Calculated properties

Crystal & Case & Theory & Remark & Valence band maximum relative to the vacuum above [eV] & Conduction band minimum relative to the vacuum above [eV] \\
\hline
3-layer stack of α-In2Se3-type Ga2Se3 (fourfold side down) in AbBcA BaAcB AbBcA stacking & site letters run upward through the stack, cations lowercase and anions uppercase & rev-vdW-DF2 & not checked against measurements; rough, as the gap is nearly or fully closed & -6.183 & -6.329 \\